Computed values

crystal	symmetry	system	method	remark	smallest-magnitude principal value of the ²⁷Al hyperfine tensor [MHz]	aluminum-27 A-tensor principal value ranked second by magnitude [MHz]	largest-magnitude principal value of the ²⁷Al hyperfine tensor [MHz]
wurtzite aluminium nitride	P6$_3$mc	Zr–B defect pair (Zr$_{\mathrm{Al}}$–B$_{\mathrm{Al}}$), charge 0, spin 1/2, about C1 symmetry, nucleus: Al with 4 N at 1.87 to 1.94 Å, 2.89 Å from the atom with the most spin	hybrid DFT (HSE06)	the isotropic part lacks core polarization	1.83	-5.62	-6.38